First-principles data

Within DFT-PBEsol, La₂Ni₂Ga [#71] is found to have a heat of formation of -0.47 eV per atom. Within PET-OMat-S+D3(BJ) (machine-learned potential), Rb3TlCl4 [I4/mmm] is found to have a heat of formation of -1.96 eV per atom. Within SCAN, antifluorite magnesium germanide [#225] is found to have a heat of formation of -0.30 eV per atom. When it is measured, the formation enthalpy is -0.3979 eV/atom (298 K). Ag2ZnSnS3Te [Cm] was studied in MACE-MPA-0+D3(BJ) (machine-learned potential), where its heat of formation equals -0.35 eV per atom. Within DFT-r2SCAN, MgScGe₂ [#123] is found to have a heat of formation of -0.44 eV per atom. Hf₂MoAg [#123] was studied in DFT-HSE06, where its heat of formation equals -0.08 eV per atom. Al₄SbBi₃ [#215] was studied in DFT-HSE06, where its heat of formation equals -0.09 eV per atom. Within MACE-MPA-0 (machine-learned potential), Zr₂Cu₂GaAl [#187] is found to have a heat of formation of -0.43 eV per atom. Within rVV10, V₂SnPtS₈ [#156] is found to have a heat of formation of -0.67 eV per atom. Zr₆PdSi₂ [#189] was studied in DFT-r2SCAN, where its heat of formation equals -0.63 eV per atom. InAl₃As₂P₂ [#156] was studied in AM05, where its heat of formation equals -0.37 eV per atom. Within LAK, AlInGaBAs₄ [#6] (remark: doubtful: it includes the strain energy of another functional's geometry) is found to have a heat of formation of -0.23 eV per atom. BaCa₂S₃ [#164] was studied in DFT-HSE06 (remark: doubtful: it includes the strain energy of another functional's geometry), where its heat of formation equals -2.26 eV per atom. Mg₂Zn₃S₃Te₂ [#160] was studied in DFT-r2SCAN, where its heat of formation equals -1.03 eV per atom. Within MACE-MPA-0 (machine-learned potential), ScY2AlN4 [P2/m] is found to have a heat of formation of -1.49 eV per atom. Within DFT-r2SCAN, TiIrGeSi [#99] is found to have a heat of formation of -0.37 eV per atom. Within DFT-PBEsol, Sr₄MnPdO₆ [#12] is found to have a heat of formation of -2.30 eV per atom. Ga3BNAs3 [Amm2] was studied in r²SCAN+SOC (remark: doubtful: it includes the strain energy of another functional's geometry), where its heat of formation equals -0.24 eV per atom. Within DFT-r2SCAN, Ta₄Nb₃ [#139] is found to have a heat of formation of 0.00 eV per atom. Within PET-OMat-S (machine-learned potential), Ca₂PtBi₃ [#155] (remark: doubtful: this method may have relaxed the cell to another structure than the given one) is found to have a heat of formation of -0.42 eV per atom. Within DFT (LDA), Rb₂Te₅ [#12] is found to have a heat of formation of -0.54 eV per atom. W₃Mo₃Al₂C₄ [#156] was studied in DFT-HSE06 (remark: doubtful: it includes the strain energy of another functional's geometry), where its heat of formation equals 0.07 eV per atom. Within DFT-PBEsol, MoNi₆Al [#123] is found to have a heat of formation of -0.27 eV per atom. AgInGa₄Te₂S₂Se₄ [#3] was studied in SevenNet-0 (machine-learned potential), where its heat of formation equals -0.51 eV per atom. Within DFT-r2SCAN, Ti8Mo2CuNi [I4/mmm] is found to have a heat of formation of -0.08 eV per atom. palladium silicide [#71] was studied in DFT-PBEsol, where its heat of formation equals -0.59 eV per atom. Experiment gives Pd2Si (P-62m) a formation enthalpy of -240 kJ/mol (298 K). Within DFT-r2SCAN, Zr₂Zn [#139] is found to have a heat of formation of -0.20 eV per atom. RbCsAu₄P₂ [#119] was studied in r²SCAN+D3(BJ)-ATM, where its heat of formation equals -0.45 eV per atom. HfTi₃Zn₄ [#139] was studied in DFT (LDA) (remark: doubtful: it includes the strain energy of another functional's geometry), where its heat of formation equals -0.19 eV per atom. NbNi₆Al [#187] was studied in SevenNet-l3i5 (machine-learned potential), where its heat of formation equals -0.36 eV per atom. Within AM05, TaMoPd2 [Cmmm] (remark: doubtful: it includes the strain energy of another functional's geometry) is found to have a heat of formation of -0.19 eV per atom. Within DFT (LDA), Y₃C [#166] is found to have a heat of formation of -0.18 eV per atom.